Simulation summary

H-precovered Ru(0001) (13.8 × 10¹⁴ H cm⁻²): H2* → 2 H*, slab area 1.02 × 10⁻¹⁴ cm² per cell; optB88-vdW//rev-vdW-DF2 (remark: the same calculation in rev-vdW-DF2 missed its lab check on clean surfaces' barriers); activation barrier from the adsorbed reactant 0.02 eV; reverse activation barrier from the separately adsorbed products 0.76 eV; energy of the transition state relative to the gas-phase reactant -0.12 eV; energy of the transition state less that on the clean surface, both relative to the gas 0.27 eV
decomposition of adsorbed SiI2N(C(CH3)(NCH3))(CH3) to adsorbed N,N'-dimethylacetamidinate and adsorbed SiI2 over the Ru/Si-terminated (110) surface of RuSi in the CsCl structure, Me-amd: N,N'-dimethylacetamidinate; RPBE//rev-vdW-DF2 (remark: further bonds break past the saddle); activation barrier from the adsorbed reactant 0.55 eV
scission of SiHI2* into SiI2* and H* on Si-terminated MnP-type RhSi(011) (cell axes ordered b < a < c); r2SCAN+rVV10//rev-vdW-DF2 (remark: the same calculation in rev-vdW-DF2 missed its lab check); activation barrier from the adsorbed reactant 0.40 eV
*HCOOH → *COOH + *H over Mo(321); r2SCAN+rVV10//rev-vdW-DF2 (remark: the same calculation in rev-vdW-DF2 missed its lab check); activation barrier from the adsorbed reactant 0.30 eV; energy of the transition state relative to the gas-phase reactant -1.75 eV
*SiCl2 → *SiCl + *Cl over Cu(111); r2SCAN+rVV10//rev-vdW-DF2 (remark: the same calculation in rev-vdW-DF2 missed its lab check); activation barrier from the adsorbed reactant 0.26 eV; energy of the transition state relative to the gas-phase reactant -2.11 eV
reaction MoH2Cp2* → MoHCp2* + H* on Mo/N-terminated β-Mo2N(001); r2SCAN+rVV10//rev-vdW-DF2 (remark: the same calculation in rev-vdW-DF2 missed its lab check; it probably has a faster way to split); activation barrier from the adsorbed reactant 0.45 eV; energy of the transition state relative to the gas-phase reactant -3.80 eV
I transfer from adsorbed SiClI2 to the Mo/Si-terminated tetragonal MoSi2(110) surface to give SiClI* and I*; r2SCAN+rVV10//rev-vdW-DF2 (remark: the same calculation in rev-vdW-DF2 missed its lab check; further bonds break past the saddle; the top lies below the separated reactants or products); activation barrier from the adsorbed reactant 0.15 eV
cyclo[CH2CH2CH2CH2CH2](ads) → cyclo[CH2CH2CH2CH2CH](ads) + H(ads) over Si-terminated Mo3Si (110); RPBE//rev-vdW-DF2 (remark: the barrier may be too low, as DFT didn't follow the whole path; the reactant is unbound in this method, so this means little); activation barrier from the adsorbed reactant 1.29 eV